wz-Al0.67Sc0.33N with Ge and compensating vacancies on 6.25% and 2.08% of the cation lattice sites, respectively, 0 GPa, Al28Sc16Ge3N48 quasirandom supercell, single configuration, one polar domain | HSE06 (remark: the same calculation in r2SCAN+rVV10 missed its lab check) | 33 component of the piezoelectric strain tensor d: 21.4 pm/V | 31 component of the piezoelectric strain tensor d: -7.2 pm/V | 15 component of the piezoelectric strain tensor d: -2.4 pm/V | clamped-film piezoelectric coefficient d33,f along c: 12.66 pm/V
nickel monoaluminide (space group Pm-3m), [1-11] step on the (110) surface, no reconstruction, monolayer-high, from the (5 4 -1) vicinal surface with 10.5 Å wide terraces | PBEsol | relaxation-induced lowering of the step energy E_step per repeat unit along the edge: 158 meV | number of extra broken bonds per step period relative to the terraces (2.98 Å cutoff): 4 | unit cell length along the step edge: 4.96 Å | step height: 2.02 Å
threefold-coordinated Ga with a dangling bond, bonded to two As and one O, near the interface of Al2O3 on the Ga-terminated GaAs(001) surface, 0.5 Å into the GaAs from interface 2, the lower cation-terminated (001) face of GaAs against Al2O3, Fermi level at the VBM of GaAs, against H2 molecules | HSE06 (remark: one site in one model; not checked against measurements) | formation energy in charge state +1, referenced to the H-passivated site: 0.09 eV | formation energy in charge state 0, referenced to the H-passivated site: 0.96 eV | formation energy in charge state -1, referenced to the H-passivated site: 2.01 eV
a-SiO2 (4.1 OH/nm²), inhibitor layer of butylamine (bound by BuNH2 + OH* → C4H10N* + H2O), 1.45 nm² supercell, coverage of 0.7 molecules/nm² | r2SCAN+rVV10 (remark: one patch of a glass that a learned potential made; the slab has a lower form; this layer may not form) | average nitrogen–silicon distance for the bonds that attach the adsorbate to the surface: 1.68 Å | Bader charge of the largest adsorbed moiety of a molecule, averaged over the molecules: -0.77 e | change in the cell's dipole moment from the uninhibited surface (positive if its positive end points outward): 0.06 e Å